| Compound | Symmetry | Functional | Remark | Result |
|---|---|---|---|---|
| RbCa2Mo2O8(OH)·H2O | Cm, #8 | r²SCAN | - | electron self-trapping energy 1.07 eV; depth of the self-trapped electron's level 2.24 eV |
| NbZr2O2N3 | Cmcm, #63 | r²SCAN | no self-trapped carrier was found | electron self-trapping energy 0.00 eV |
| Bi2Mo3O12 | Pbcn | r²SCAN | - | electron self-trapping energy 0.76 eV; depth of the self-trapped electron's level 2.02 eV; self-trapping energy of an electron on a metal or metalloid 0.76 eV |
| TiO2(B) | C2/m | r²SCAN | - | electron self-trapping energy 0.12 eV; depth of the self-trapped electron's level 0.62 eV; depth of the level of an electron self-trapped on Ti 0.62 eV |